* amorphous In-Ga-O with In:Ga = 2:1, O atom (bonded to 1 In and 2 Ga; 2.93 Å from the defect) at interstitial H (charge +1; as a hydroxyl; nearest metals Ga at 2.4 Å, Ga at 2.4 Å, Ga at 2.4 Å, In at 2.8 Å and In at 2.9 Å): DFT (r2SCAN) (remark: not checked against measurements; a learned potential made the glass; without the cell's charged background, about 0.2 eV higher per unit of positive charge; with the core hole its sign may differ) O 1s BE shift (initial state only) vs. mean O BE of the defect-free film 0.21 eV, initial-state O 1s core-level shift (CLS) from the same atom's binding energy in the pristine structure 0.25 eV
* an O vacancy near the interface of HfO2/SiO2 on Si0.75Ge0.25(001) strained to Si, 2.6 Å into the amorphous SiO2 from interface 1, the upper (001) face of Si0.75Ge0.25 against SiO2, total charge 0, reaction: among the atoms of Si-Si + HF, a step that breaks F-H and forms Hf-O, O-Hf, Si-H and Si-F: r2SCAN + transition-state theory with a kT/h prefactor (remark: one path at one site in one model; a more direct path may be much lower; not checked against measurements) log10 of the ZPE-corrected reverse rate constant in s⁻¹ at 125 °C -42.0, log10 of the ZPE-corrected reverse rate constant in s⁻¹ at 400 °C -19.3
* aqueous Si-Ge scission with OH⁻ as the etching species (SiH$_2$(GeH$_3$)-GeH$_3$ cluster for SiGe), no additional explicit H2O molecules, 1 mol/L etchant, associative route: ωB97M-V/SMD//B3LYP-D4 (remark: this method missed its lab check; with so few waters the separated reactants lie too high, so the etchant seems too reactive) Gibbs free energy of the product complex relative to the separated reactants at 25 °C -79.5 kJ/mol
* ordered Hf$_{0.5}$Zr$_{0.5}$O$_2$ in Pc, No. 7, aluminum substitutional on hafnium, spin-polarized, total moment 1 μB at charge state 0 and 0 μB at charge state -1: HISS (remark: the same atoms are lower as another defect; such values missed their lab check) ΔE$_{rel}$ at q = 0, initial geometry q = -1 1.57 eV, Huang–Rhys factor S for relaxation in charge state 0 from the geometry of charge state -1 44, effective mode energy in charge state 0, one-dimensional 0/-1 configuration coordinate 31 meV, ΔE$_{rel}$ at q = -1, initial geometry q = 0 1.63 eV, Huang–Rhys factor S for relaxation in charge state -1 from the geometry of charge state 0 42, effective mode energy in charge state -1, one-dimensional 0/-1 configuration coordinate 34 meV
* MgO, niobium substitutional on magnesium, defect charge +1, spin quantum number 1, local symmetry approx. D4h: PBEsol on HSE06 geometries spin population summed over all Mg atoms 0.08 electrons, spin population summed over all Nb atoms 1.42 electrons, spin population summed over all O atoms 0.49 electrons
* clean GaN(10$\bar{1}$0) slab, C atom (bonded to 3 H and Ga; one of 3 alike) of intact adsorbed GaMe3, adsorbate coverage of 1.01 per nm²: r2SCAN ΔSCF on r2SCAN+rVV10 geometries (remark: not checked against measurements; at best metastable, as a reacted form is lower) C 1s BE shift relative to C coordinated to 3 H and one Ga in trimethylgallium (TMG) vapor -1.59 eV, initial-state C 1s CLS vs. C bonded to 3 H and Ga in gas-phase GaMe3 0.13 eV, ΔE$_{FS}$ for C 1s relative to C bonded to 3 H and Ga in gaseous GaMe3 -1.72 eV
* amorphous Ga-Zn oxide (Ga:Zn = 1:2), 24 Ga atoms, defect-free, quenched sample 4: HSE06 on r2SCAN geometries (remark: such values missed their lab check; a learned potential made the glass) avg. ⁷¹Ga QCC magnitude (C_Q, all sites) 15.1 MHz, average absolute nuclear quadrupole coupling constant (C_Q) of ⁷¹Ga for the 19 sites with 4-fold oxygen coordination 15.5 MHz, average absolute nuclear quadrupole coupling constant (C_Q) of ⁷¹Ga for the 5 sites with 5-fold oxygen coordination 13.3 MHz
* SiH$_3$SiHSiH$_3$_ad on the NiSi(111) facet terminated by both Ni and Si and already bearing PF$_3$ at a surface density of 2.6 nm⁻², slab area 1.16 × 10⁻¹⁴ cm² per cell: rev-vdW-DF2 net charge of the adsorbed species by Bader analysis 0.14 e, work function change upon adsorption, ΔΦ -0.10 eV, highest harmonic vibrational frequency of the adsorbate 2198 cm⁻¹
* hydroxylated hexagonal La$_2$O$_3$(0001) at a coverage of 10.0 OH per nm², band of the O-H stretch of weakly hydrogen-bonded OH bonded to three La (the higher in wavenumber of 2 such; one mode per cell) at the reacting site before the step O-HfCl3* + H2O → O-HfCl2(OH)* + HCl (earlier: HfCl4 binds at O-H and loses Cl as HCl), computational cell 1.2 nm² in area: r2SCAN+rVV10 (remark: such values missed their lab check in r2SCAN+rVV10; one of several forms of this termination) harmonic normal-mode frequency 3734 cm⁻¹, harmonic frequency ω of the deuterated analog (D for H) 2718 cm⁻¹
* the aqueous cleavage of the Si-H bond of Si(SiH3)2(OH)-H (a cluster model of silicon) by HF with H3O⁺, 3 further explicit waters, etchant at 1 mol/L, its parts already together, an alternative to the lowest path found, associative path: r2SCAN-D4/SMD//B3LYP-D4 (remark: this method missed its lab check) overall free-energy barrier ΔG‡ (25 °C, largest climb from the reactants or any earlier minimum) 71.8 kJ/mol
* bare rutile SnO2(110), ordered monolayer of the thiol C10H5F17S (R-SH → RS* + H*, R = 1H,1H,2H,2H-perfluorodecyl, H* on a surface anion), 3.11 molecules per nm², 2 per cell: BEEF-vdW on rev-vdW-DF2 geometries (remark: not checked against measurements; sensitive to the slab's thickness) ΔE$_{rxn}$ per molecule (vs uncoated surface + gas, negative if favourable) -2.26 eV
* amorphous oxide with a metal composition of In:Ga:Zn = 1:3:6, Ga atom (bonded to 4 O; 2.76 Å from the defect) at an O vacancy (charge +2; the missing O was bonded to 1 Ga and 3 Zn; nearest metals Zn at 2.3 Å, Zn at 2.5 Å, Zn at 2.6 Å, Ga at 2.8 Å and Zn at 3.2 Å): DFT (r2SCAN) (remark: such values missed their lab check; a learned potential made the glass; includes a lasting rearrangement of the glass) ⁷¹Ga quadrupolar coupling constant C_Q -19.6 MHz, electric field gradient asymmetry parameter 0.77